{"formula": "Br1 Nb1 Sb1", "sg": "#160", "case": "cell parameters taken from NbSbCl", "xc": "PBE+D3(BJ)", "mean distance to the nearest neighbour [Å]": 2.728, "mean distance from the Br site to its 3 nearest neighbours [Å]": 2.617}
{"formula": "Cr1 O12 W3", "sg": "#148", "case": "cell parameters taken from W3MoO12", "xc": "PBE", "remark": "doubtful", "mean distance to the nearest neighbour [Å]": 1.897, "mean distance from the Cr site to its 6 nearest neighbours [Å]": 1.875}